First-principles data

Compound	Space group	Functional	Lattice constant a [Å]	Lattice parameter b [Å]	Unit-cell edge length c [Å]	Density [g/cm^3]	Mean nearest-neighbor separation [Å]	Cell angle beta (conventional cell) [°]
In2PdSr2	#12	r2SCAN	11.95	4.518	12.08	5.698	2.998	113.9